Simulation summary

## V_Si with 3 H atoms added, near the interface of Si4O5N2 on Si(001), 1.0 Å into the Si from interface 1
HISS results
remark: one site in one model; not checked against measurements
passivation reaction energy (negative if exothermic) exchanging atoms with H2 molecules (Fermi level at mid-gap of Si): -2.27 eV